{"compound": "monoclinic RbTaO3", "space_group": "C2/m", "system": "H interstitial", "method": "HSE06", "transition level (1+/1-) above Ev [eV]": 4.08, "transition level (1+/1-) below Ec [eV]": 1.05}
{"compound": "Ag2 O3 S1", "space_group": "P2_1/c", "system": "Ag-site vacancy, Wyckoff 4e, x = 0.07, y = 0.02, z = 0.2", "method": "r²SCAN with HSE06 band edges", "remark": "further charges may be stable", "acceptor level (0/1-) above Ev [eV]": 0.67, "acceptor level (0/1-) below Ec [eV]": 2.84}